Calculated properties

With HSE06 hybrid DFT, we obtain for a C-for-Se substitution (CSe) in ordered Mg0.25Zn0.75Se in P-43m (alloy with an ordered atomic arrangement) a C–Zn nearest-neighbour bond length for charge -1 of 2.00 Å, an off-centre displacement of the C atom at charge -1 of 0.11 Å, a C–Zn nearest-neighbour bond length for charge -2 of 1.95 Å and an off-centre displacement of the C atom at charge -2 of 0.07 Å.